PBE+D3 run on SnGeSi (Imm2, #44), (100) face, 8.3 Å film, hydrogen-capped finished: ionization energy = 4.42 eV
vdW-DF run on GeBiSbTe4 (R3m), sheet, 2 layers (remark: doubtful) finished: ionization energy = 5.20 eV
DFT (PBE) run on HfBaTe3 (Pnma, #62), (100) face, 12.0 Å film finished: ionization energy = 4.95 eV
DFT (PBEsol) run on wurtzite GaP (P6_3mc, #186), (11-20) face, 7.7 Å film finished: ionization energy = 5.54 eV [expt.: GaP (F-43m): ionisation energy = 6.01 eV]